Q: What does r²SCAN+rVV10 give for a gain peak (mostly the Si-H stretch of SiH bonded to three Si) in the infrared difference spectrum (after less before, reacting groups only, field normal to the surface, 20 cm-1 line width) of the step SiH2Cl2(g) → SiH2Cl* + Cl* (at two bonded surface atoms (bare Ge and bare Ge)) on otherwise H-terminated Si(110) (in-plane cell area of 1.3 nm²) (remark: not checked against measurements; this method's intensities are noisy on Si and Ge, and weak ones by twofold or more; the product may have lower forms)?
A: The infrared intensity gained (per cell, as that of one line of the same height) is 11 km/mol.

Task: estimate the r²SCAN+rVV10 result for a gain peak (mostly the O-H stretch of OH bonded to Si) in the infrared difference spectrum (after less before, reacting groups only, field normal to the surface, 20 cm-1 line width) of the step O-H* + SiH3(NiPr2) → O-SiH3* + HNiPr2 on amorphous SiO2 with a surface OH density of 4.1 nm⁻² (in-plane cell area of 1.5 nm²) (remark: not checked against measurements; one small patch, and a learned potential made the glass; the product may have lower forms).
Answer: infrared intensity gained (per cell, as that of one line of the same height) 5.0 km/mol